[WC] MoCu₃Al₂ in P4/mmm, #123: computed E_g = 0.00 eV
[HSE] Al₃PAs₂ in I-4m2, #119: computed E_g = 2.13 eV
[HLE17] TiPtSi in F-43m, #216, +1% (001) biaxial strain, out-of-plane dimension fixed: computed E_g = 0.80 eV
[r2SCAN+SOC] InGa3PAs3 in Amm2: computed E_g = 0.44 eV
[LC-ωPBE] CsRbPdH4 in Pmmm: computed E_g = 7.81 eV
[HSE] Hg₂Zn₃S₂Te₃ in Imm2, #44: computed E_g = 0.70 eV
[SCAN+rVV10] MgCo₃Al₂ in P4/mmm, #123: computed E_g = 0.00 eV
[RS-DDH] InAl₃P₂Sb₂ in Cm, #8, (001) biaxial strain, ε = -1%: computed E_g = 1.45 eV
[HSE] Mg₃BeAs₂O in P4/mmm, #123: computed E_g = 0.33 eV
[r²SCAN] LaThSe₄Cl₄ in C2, #5: computed E_g = 0.00 eV
[HSE03+SOC] HfV3CN2 in Imm2: computed E_g = 0.00 eV
[B1WC] Zn3PI3 in Pm: computed E_g = 2.93 eV
[HSE] HfNbV₂C₄ in P2/m, #10: computed E_g = 0.00 eV
[optB88-vdW] 3R-NbS2 in R3m, +1% biaxial strain in the (0001) plane: computed E_g = 0.00 eV [experiment: unstrained NbS2 (phase not stated): band gap = 0 eV (a metal, no gap)]
[HSE06+D3(BJ)] HfZrSnS6 in Cm, +2% biaxial strain in the (001) plane, other dimensions held: computed E_g = 1.23 eV
[HISS] CoFBr in P2₁/m, #11: computed E_g = 4.46 eV
[HSE] NbZrN in P4/nmm: computed E_g = 0.00 eV
[r²SCAN] SnGeBi₂Se₅ in R3m, #160 (remark: doubtful: the gap is so narrow that the bands may be crossed or inverted): computed E_g = 0.10 eV
[HSE] Al₂BP₃ in Imm2, #44, +2.25% (001) biaxial strain, out-of-plane dimension fixed: computed E_g = 1.64 eV
[HSE] Y₂SiGeO₇ in P2₁/m, #11: computed E_g = 6.21 eV
[LAK] Ta₂V₂GeSi in P4mm, #99: computed E_g = 0.00 eV
[mBJ] InAl₂PAs₂ in I-4m2, #119, -2% [110] uniaxial strain: computed E_g = 1.90 eV
[PBEsol+D3(BJ)] Mg2Hg3Se3Te2 in R3m: computed E_g = 0.00 eV
[HSE] Sr₂SeF₂ in I4/mmm, #139: computed E_g = 4.10 eV
[HSE] Sn₂GeSi in Cm, #8: computed E_g = 0.00 eV
[r2SCAN+SOC] NbMo2C2 in R-3m: computed E_g = 0.00 eV
[HSE] BaP in C2/m: computed E_g = 0.34 eV
[PBE0+SOC] ZnPbF₆ in R-3, #148, +2% [1-100] uniaxial strain: computed E_g = 4.92 eV
[HSE] V₉Ti₂Re in Cmmm, #65, (010) biaxial strain, ε = +2%: computed E_g = 0.00 eV
[HISS] α-Ta2C in P-3m1, +3.6% shear strain between [11-20] and [1-100]: computed E_g = 0.00 eV [experiment: unstrained Ta2C (P-3m1): band gap = 0 eV (a metal, no gap)]
[GGA-PBEsol] MnCoNi₄ in Pmmm, #47: computed E_g = 0.00 eV
[WC] YPt₃Ge in P4mm, #99: computed E_g = 0.00 eV